DFT results

[LC-ωPBE-D3(BJ)/SMD//B3LYP-D4] peracetic-acid oxidation of the Si-C linkage in Si(OH)2F-CH2SiH3, a molecular model of SiC or SiCO, in aqueous solution, reactants plus 3 explicit H2O, etchant conc. 1 M, multistep oxidative route (remark: this method missed its lab check): largest free energy barrier at 25 °C measured from the reactants or any preceding minimum = 175.4 kJ mol⁻¹, log10 of the per-bond transition state theory rate in s⁻¹ at 25 °C in 1 M etchant = -17.9
[PBE0-D3(BJ)/SMD//B3LYP-D4] acid hydrolysis of the Si–N bond in the silicon nitride cluster model SiF3-N(SiH3)2 by H3O⁺ in aqueous solution, 1 more explicit water molecule(s), etchant 1 M, non-lowest associative channel (remark: this method missed its lab check; with so few waters the barrier may be far off; ωB97M-V's Si-N barriers are far below those from measured etch rates): largest free energy barrier at 25 °C measured from the reactants or any preceding minimum = 89.9 kJ mol⁻¹